Calculated properties

Within r2SCAN+rVV10, C_i in ordered In0.75Al0.25As (P-43m, cubic) (ordered alloy) is found to have a distance from the C atom to its nearest neighbour, As (charge +2) of 1.89 Å, a distance from the C atom to its nearest neighbour, Al (charge +1) of 1.89 Å and a distance from the C atom to its nearest neighbour, As (charge 0) of 1.85 Å.